Calculated properties

* Al$_2$O$_3$ (amorphous), reaction Al-O + NH3 → Al-NH2 + H-O of one molecule with one Al-O bond, single typical site: bond length 1.82 Å, Al under attack with 5 O neighbors, departing O with 3 Al neighbors and angles to the bond of 118° and 132°: rev-vdW-DF2 on r²SCAN+rVV10 geometries (remark: the same calculation in r2SCAN+rVV10 missed its lab check on reaction energies; a learned potential made the glass; other bonds change too; the search is unsure in glasses with a metal; the attacked bond doesn't fully break) reaction energy (from the free gas and the empty glass, negative if favourable) 2.12 eV
* gaseous MoCl4(OH): ωB97M-V//PBE0-D3(BJ) ground-state spin multiplicity 2
* substitutional Sn on the Se site in freestanding 1T-SnSe$_2$ monolayer: dielectric-dependent range-separated hybrid r²SCAN (remark: such values missed their lab check) transition level above valence band (-1/-2) 2.55 eV, transition level below conduction band (-1/-2) -0.18 eV, transition level relative to the vacuum level (-1/-2) -4.50 eV
* surface reaction Al(CH$_3$CH(CH$_2$)CH$_3$)3(ads) + IrCl(CO)$_3$(ads) → Al(CH$_3$CH(CH$_2$)CH$_3$)3Cl(ads) + Ir(CO)$_3$(ads) on Al/Ir-terminated IrAl(110): r²SCAN+rVV10//rev-vdW-DF2 (remark: the same calculation in rev-vdW-DF2 missed its lab check; only an estimate, as no saddle converged) activation barrier from the separately adsorbed reactants 0.30 eV
* aqueous [CoCl(H$_2$O)$_5$]²⁺ ion, singlet octahedral complex: B3LYP-D4/C-PCM with no outer waters O-H bond length of the most positive H 0.976 Å, zero-point energy 345.0 kJ/mol, coordination number of Co 6
* nitrogen substituting for oxygen in amorphous InGaZnO$_4$, O site, pre-defect bonds 1.83/1.85 Å to Ga and 1.96 Å to Zn, E$_F$ = E$_C$, vs. ½N$_2$ and ½O$_2$: HSE06 (relaxed in HSE06) (remark: a learned potential made the glass; not checked against measurements, and a related check on crystals missed; one site in one model) formation energy (charge +1) 5.94 eV, formation energy (charge 0) 4.56 eV, formation energy (charge -1) 3.98 eV
* O vacancy with 2 N replacing 2 neighboring O near the a-SiO$_2$/a-InGaZnO$_4$ interface (model 2), distance from interface 1 into the amorphous InGaZnO$_4$: 2.3 Å: HSE06 (remark: one site in one model; a metastable level; the glass itself may hold the carrier; the defect moves or rebonds away from this site; includes a wider rearrangement of the stack; an unsure charge correction; its depth differs with its charge; this method missed its lab check) transition level above valence band of amorphous InGaZnO4 (+2/+1) 1.69 eV
* MgAl$_2$O$_4$ (amorphous), reaction Mg-O + H2O → Mg-OH + H-O of one molecule with one Mg-O bond, for cleavage of one typical Mg–O bond of length 2.05 Å, Mg center bound to 5 O, departing O bound to 3 Al and 1 Mg, angles at O of 96°, 111° and 114° to the bond: r²SCAN on r²SCAN+rVV10 geometries (remark: barely checked against measurements; a learned potential made the glass; other bonds change too; probably about 0.2 eV too low, to judge by coupled cluster on molecules; the search is unsure in glasses with a metal; includes the molecule's move from another atom, where it may react more easily; next to no barrier is left with zero-point energy; the attacked bond doesn't fully break) activation barrier (from the molecule's lowest state beside the bond) 0.02 eV
* c-In$_2$O$_3$, Ni incorporated on the In sublattice, on In bonded to 6 O at 2.18 Å on average, magnetization 1 μB per cell at charge 0 and 2 μB per cell at charge -1: HSE06 transition level above valence band (0/-1) 1.43 eV, transition level below conduction band (0/-1) 1.17 eV
* *CH$_2$NH$_2$ → *CH$_2$NH + *H on the Al/Co-terminated CoAl(110) facet: rev-vdW-DF2 (remark: this method missed its lab check) activation barrier from the adsorbed reactant 0.80 eV
* intermediate in the aqueous cleavage of the Si-O bond of Si(OH)F2-OSiH3 (a cluster model of SiO2) by acetic acid, 3 further explicit waters, etchant at 1 mol/L, associative path; at this point: adduct: B3LYP-D4/C-PCM Si-O distance (bond to the leaving group) 1.666 Å
* Cu native-oxide surrogate, Cu$_2$O(100) with 5.6 bridging OH per square nanometer, reaction HfCl4 → HfCl3* + Cl* at a full inhibitor layer of (dimethylamino)trimethylsilane (bound by SiMe3(NMe2) + H* → SiC3H9* + C2H7N; 2.8 per nm²), 1.43 nm² slab cell, gas phase at 10 Pa: transition-state theory on rev-vdW-DF2//r²SCAN+rVV10 (remark: not checked against measurements; a product has no bond to the surface, and might desorb; a surface atom is drawn up, over an unknown barrier; with estimated vibrations) log10 of the reverse rate constant in s⁻¹ (250 °C) -7.8
* Si(100)-2×1 with both atoms of every dimer capped by a single H, reaction Si-H* + SiMe3(OMe) → Si-SiMe3* + MeOH (ligand exchange on a hydrogen-ended surface), 1.18 nm² supercell: r²SCAN+rVV10 (remark: not checked against measurements) adsorption energy before reaction (negative if bound) -0.34 eV, reaction energy (from the separated reactants to the separated products) 0.67 eV, reaction energy (from the separated reactants to the adsorbed products, before desorption) 0.39 eV, desorption energy of the gaseous product 0.28 eV
* Al-doped rutile TiO$_2$ with 2 Al replacing Ti and 1 O vacancy per 8 formula units, most stable candidate in the search, (101) layer of P1 symmetry locked in plane to the SnO$_2$ lattice, rutile prototype axes: LDA (remark: not checked against measurements; undoped rutile TiO2 comes out much too soft; includes local shifts around the defects) mean polar displacement of Ti along a 0.086 Å, mean polar displacement of Ti along b 0.065 Å, mean polar displacement of Ti along c 0.061 Å
* process HF + GeH$_2$(OH)(GeH$_3$) → H$_2$O + GeH$_2$F(GeH$_3$) in the aqueous phase, in pure water, 1 M undissociated molecules, continuum solvation only: r²SCAN-D4/SMD//B3LYP-D4 (remark: checked against only a few measurements; the continuum hydrates HF too weakly) Gibbs energy of reaction at 25 °C -33.8 kJ/mol
* gaseous AlMe(NiPr2)⁺, cation of: (diisopropylamido)(methyl)aluminium: ωB97M-V//ωB97X-D3(BJ) ground-state spin multiplicity 1
* reactant complex of the gas-phase reaction MoCp2 + HOSiH2OSiH2OH → MoH(OSiH2OSiH2OH)Cp2, triplet; second reactant: a molecular model of a pair of neighbouring silanols; surface modeled: silica: ωB97X-D3(BJ) entropy at 298 K and 1 bar relative to the separated reactants -182.2 J/(mol K), total Hirshfeld charge on the first reactant's atoms 0.14 e, net spin population on the first reactant's atoms 1.93
* gas-phase oxidative-addition pathway from W(CO)$_5$ + N$_2$H$_4$ to W(NH$_2$)$_2$(CO)$_5$: PBE0-D3(BJ) on a saddle from the learned potential OrbMol-v2 (remark: not checked against measurements; DFT didn't confirm this saddle) transition-state electronic energy relative to the separated reactants (singlet path) 143.8 kJ/mol
* BCl3 adsorbed on bare rutile SnO2(110), coverage 0.78 per nm², intact: r²SCAN+rVV10 (remark: at best metastable, as a reacted form is lower in r2SCAN+rVV10) net Bader charge on the adsorbate 0.25 e, vacuum level shift on adsorption -0.07 eV
* gaseous AsF5, name: arsenic pentafluoride: CCSD(T)//ωB97X-D3(BJ) (remark: not checked against measurements) adiabatic ionization energy (the cation is in loosely held pieces) 13.59 eV, vertical electron affinity 0.34 eV, adiabatic electron affinity 2.39 eV, anion vertical detachment energy 4.31 eV
* polar orthorhombic (Pca21) HfO2 with Ca on 6.25% of the cation sites and compensating vacancies on 3.12% of the O sites, (111) film at 0% biaxial strain, one quasi-random Hf30Ca2O62 cell, single domain, axis 1 the long one and 3 along the polarization as counted from fluorite: LDA (remark: not checked against measurements) piezoelectric constant d33,f of a clamped film (along its normal) -1.28 pm/V
* Cl substituting for Ru at the Σ3 (111)[1-10] symmetric tilt grain boundary in CsCl-type RuAl, most stable site, one solute atom per 0.62 nm²: r2SCAN shortest Cl-Ru distance from the solute 2.27 Å, shortest Cl-Al distance from the solute 2.34 Å, Bader charge of the Cl solute -0.96 e, Voronoi volume of the Cl solute 15.0 Å³
* gas-phase dissociative ionization e⁻ + BH(OMe)2 → B(OMe)2⁺ + H + 2 e⁻: r²SCAN-D4//ωB97X-D3(BJ) (remark: not checked against measurements) thermochemical threshold energy at 0 K 10.52 eV
* HfO$_2$($\bar{1}$11) (monoclinic, hydroxylated, terminal OH 2.3/nm², bridging OH 2.3/nm²), band of the rock of CH3 bonded to C (mixed with the twist of CH2 bonded to C and Zn; the higher in wavenumber of 2 such; one mode per cell) at the reacting site after the step O-H* + ZnEt2 → O-ZnEt* + C2H6, 1.3 nm² surface cell: r²SCAN+rVV10 (remark: not checked against measurements; the product may have lower forms) infrared intensity (per cell, field normal to the surface) 0.3 km/mol